First-principles data

- W diffusion along the Σ7 (21-30)[0001] symmetric tilt grain boundary in hcp Ru: PBEsol (remark: the same calculation in r2SCAN missed its lab check) segregation energy from its most stable site in bulk Ru (negative if bound) -0.39 eV